Simulation summary

| compound | symmetry | system | theory | result |
|---|---|---|---|---|
| gamma′-Ni3Al | - | lead dopant on a nickel site, x_Pb = 4.17% | PBEsol+DMFT | maximum long-time d-shell magnetic moment in the paramagnetic phase 0.171 μB; largest instantaneous d-shell magnetic moment 1.014 μB |
| Cd2Zn4STe5 | Cm | - | PET-OMat-S (machine-learned potential) | ΔH_f -0.50 eV per atom |
| ZrMo3S5Te3 | P3m1 | Se substituting for S (site 4 of 5), 1 in 20 | DFT-LDA | mean density of states in a window of roughly ±0.4 eV centred on E_F 0.297 states/eV per atom; total spin moment m_s of the cell 0.000 μB; maximum atom-resolved spin moment 0.000 μB |
| orthorhombic RbKPtTe2 | Imm2, #44 | - | r2SCAN meta-GGA | Voigt–Reuss–Hill shear modulus 10.52 GPa; E_Hill 27.70 GPa; ν (Hill average) 0.316; longitudinal wave velocity of the polycrystalline aggregate 2.646 km/s; polycrystalline shear wave velocity 1.372 km/s; elastic-constant Debye temperature T_D 140.9 K |
| tetragonal ZrTi2Al5 | I4/mmm, #139 | silicon dopant on an aluminum site (next to 8 Al and 4 Zr), 1-in-25 replacement | r2SCAN meta-GGA | substitution energy E_sub 0.18 eV |
| AgInTe2 | Pna21 | (010) surface, 9.1 Å film | MACE-MPA-0 (machine-learned potential) | E_surf 0.20 J/m² |
| InSnI3 | R-3 | - | EV93 | computed energy gap 2.07 eV |
| cubic HfRhPdSn | F-43m, #216 | (110) face, film 4.6 angstroms in thickness | r2SCAN meta-GGA | average distance from each atom to its closest neighbor 2.617 Å; geometric slab thickness excluding atomic radii 2.580 Å; shortest interatomic distance d_min 2.512 Å |